Calculations on HfZrTiPtAu2Al3 (Pm) with LAK (remark: doubtful: it includes the strain energy of another functional's geometry) yield an E_mix (ref. HfZr2PtAu2Al3 and HfTi2PtAu2Al3, both Amm2) of 1.157 meV per atom.